DFT results

Ge dangling bond with mixed back-bonding (two Si, one Ge) near SiO2-covered relaxed Si0.75Ge0.25(001), 0.9 Å into the Si0.75Ge0.25 from interface 1, total charge 0, reaction: Ge-H → bare Ge + H in a nearby bond; HSE06 + transition-state theory with a kT/h prefactor (remark: one path at one site in one model; more than one step, with one saddle converged; the products have a lower arrangement; this method missed its lab check); log10 kr (s⁻¹, ZPE-corrected, T = 125 °C): 9.9; log10 kr (s⁻¹, ZPE-corrected, T = 400 °C): 11.3
V_O near the interface of SiO2 on Si0.5Ge0.5(001), Si0.5Ge0.5 lattice-matched in plane to Si, 0.9 Å into the Si0.5Ge0.5 from interface 1, total charge 0, reaction: Si-Si + H2O → Si-OH + H-Si; r2SCAN+rVV10 + transition-state theory with a kT/h prefactor (remark: one path at one site in one model; the bonds that change differ from those named; not checked against measurements); log10 kr (s⁻¹, ZPE-corrected, T = 125 °C): -6.6; log10 kr (s⁻¹, ZPE-corrected, T = 400 °C): 1.6
vacant O site near the interface of SiO2 on 4H-SiC (0001) and (000-1), 3.1 Å into the amorphous SiO2 from interface 1, the Si face, (0001), of 4H-SiC against SiO2, total charge 0, reaction: Si-Si + a free H atom → Si• + H-Si, or a bridge of H; LC-ωPBE + transition-state theory with a kT/h prefactor (remark: one path at one site in one model; not checked against measurements); log10 kr (s⁻¹, ZPE-corrected, T = 125 °C): -15.8; log10 kr (s⁻¹, ZPE-corrected, T = 400 °C): -3.8
Ge dangling bond with mixed back-bonding (two Si, one Ge) near SiO2-covered relaxed Si0.25Ge0.75(001), 0.9 Å into the Si0.25Ge0.75 from interface 1, total charge 0, reaction: Ge• + H2O → Ge-OH + H; r2SCAN + transition-state theory with a kT/h prefactor (remark: one path at one site in one model; the released atom ends up bonded, not free; the products have a lower arrangement; not checked against measurements); log10 kr (s⁻¹, ZPE-corrected, T = 125 °C): 8.0; log10 kr (s⁻¹, ZPE-corrected, T = 400 °C): 10.2
a Si dangling bond (backed by two Si and one O) near the interface of Al-doped HfO2/SiO2 on Si(001), 0.4 Å into the Si from interface 4, the lower (001) face of Si against SiO2, total charge 0, reaction: Si• + H2 → Si-H + H; LC-ωPBE + transition-state theory with a kT/h prefactor (remark: one path at one site in one model; the released atom ends up bonded, not free; an end point may not be fully relaxed; the same calculation in HSE06 missed its lab check); log10 kr (s⁻¹, ZPE-corrected, T = 125 °C): 3.1; log10 kr (s⁻¹, ZPE-corrected, T = 400 °C): 7.4
nitrogen vacancy (V_N) in the vicinity of the HfO2/GaN(0001) interface, 0.9 Å into the GaN from interface 2, the N face, (000-1), of GaN against HfO2, total charge +2, reaction: H in the N vacancy → the vacancy + H on a nearby anion; HISS + transition-state theory with a kT/h prefactor (remark: one path at one site in one model; the products have a lower arrangement; not checked against measurements); log10 kr (s⁻¹, ZPE-corrected, T = 125 °C): -0.5; log10 kr (s⁻¹, ZPE-corrected, T = 400 °C): 5.2
oxygen vacancy near the SiO2/Si(001) interface, 0.1 Å into the Si from interface 1, total charge +1, reaction: Si-H-Si → Si-Si + H on a nearby anion; HSE06 + transition-state theory with a kT/h prefactor (remark: one path at one site in one model; more than one step, with one saddle converged; the products have a lower arrangement; not checked against measurements); log10 kr (s⁻¹, ZPE-corrected, T = 125 °C): 5.7; log10 kr (s⁻¹, ZPE-corrected, T = 400 °C): 8.9
O-vacancy defect near the interface of an amorphous Al2O3 film on amorphous SiO2, 6.1 Å into the amorphous SiO2 from interface 1, total charge 0, reaction: among the atoms of Si-Si + a free H atom, a step that forms Si-H; r2SCAN + transition-state theory with a kT/h prefactor (remark: one path at one site in one model; a more direct path may be much lower; may include a change elsewhere in the stack; not checked against measurements); log10 kr (s⁻¹, ZPE-corrected, T = 125 °C): -28.1; log10 kr (s⁻¹, ZPE-corrected, T = 400 °C): -11.1